## InGaZnO4 (amorphous, surface OH: 6.9 nm⁻²), band of the rock of CH3 bonded to Al (the higher in wavenumber of 2 such; 2 modes per cell) at the reacting site after the step O-H* + AlMe3 → O-AlMe2* + CH4, supercell cross-section 1.2 nm²
rev-vdW-DF2 results
remark: not checked against measurements; one small patch, and a learned potential made the glass; the product may have lower forms
infrared intensity I_⊥ (per cell, field perpendicular to the surface plane): 20 km/mol

## Si(001)-(2×1):H surface (termination intact outside the sites involved), band of the Ge-B stretch of BH2 bonded to Ge and Si (mixed with the wag of BH2 bonded to Ge and Si; bend of SiH bonded to B and two Si; the higher in wavenumber of 2 such; one mode per cell) at the reacting site after the step BH3(g) → BH2* + H* (at the two atoms of one dimer (bare Si and bare Ge)), supercell cross-section 2.4 nm²
DFT-PBEsol results
remark: not checked against measurements; other bonds also changed, which the equation doesn't show; the product may have lower forms
infrared intensity I_⊥ (per cell, field perpendicular to the surface plane): 0.7 km/mol

## α-cristobalite SiO2(101) slab bearing 4.9 single silanols (≡Si-OH) per square nanometer of surface, band of the torsion of OH bonded to Si (one mode per cell) at the reacting site before the step O-MoCl4* + SiH4 → O-MoHCl3* + SiH3Cl (earlier: MoCl5 binds at O-H and loses Cl as HCl), supercell cross-section 1.6 nm²
rev-vdW-DF2 results
remark: not checked against measurements
infrared intensity I_⊥ (per cell, field perpendicular to the surface plane): 5.8 km/mol

## β-Si3N4(0001) (NH2: 6.0 nm⁻², NH: 6.0 nm⁻²), band of the twist of NH2 bonded to two Si (mixed with the Mo-N stretch of N bonded to Mo and Si; one mode per cell) at the reacting site before the step N-MoCl4* + NH3 → N-MoCl3(NH2)* + HCl (earlier: MoCl5 binds at N-H and loses Cl as HCl; one surface proton had also moved), supercell cross-section 1.5 nm²
r2SCAN+rVV10 results
remark: not checked against measurements
infrared intensity I_⊥ (per cell, field perpendicular to the surface plane): 51 km/mol

## α-Al2O3(0001) (hydroxylated, bridging OH: 15.3 nm⁻²), band of the antisymmetric deformation of CH3 bonded to O (mixed with the umbrella of CH3 bonded to O; 4 modes per cell) at the reacting site after the step O-H* + SiPh(OMe)3 → O-SiPh(OMe)2* + MeOH, supercell cross-section 1.4 nm²
rev-vdW-DF2 results
remark: not checked against measurements; the product may have lower forms
infrared intensity I_⊥ (per cell, field perpendicular to the surface plane): 4.0 km/mol

## Mo(110) with no preadsorbed species, band of the antisymmetric N-H stretch of NH2 bonded to two Mo (one mode per cell) at the reacting site before the step NH2* → NH* + H* (earlier: NH2 is adsorbed alone), supercell cross-section 1.1 nm²
r2SCAN+rVV10 results
remark: not checked against measurements
infrared intensity I_⊥ (per cell, field perpendicular to the surface plane): 0.0 km/mol